First-principles data

| Compound | Space group | Method | Result |
|---|---|---|---|
| orthorhombic Ba2CuO3 | #71 | PBEsol | enthalpy of formation -2.05 eV/atom |
| rhombohedral PbCdSTe | #160 | GW (G0W0@PBEsol) | computed E_gap 1.22 eV |
| monoclinic K2Rh2SeS3 | #8 | r²SCAN | enthalpy of formation -0.93 eV/atom |
| LaIrAs | I41md | r²SCAN | average volume per atom 22.2 Å3/atom |